RuPtRh4Co2Al8 [P2/m] was studied in r2SCAN, where its density equals 8.392 g/cm³, its mean NN distance equals 2.507 Å, its unit-cell parameter a equals 7.227 Å, its unit-cell parameter b equals 4.176 Å, its unit-cell parameter c equals 7.241 Å and its ∠(a, c) of the conventional cell equals 109.4 degrees.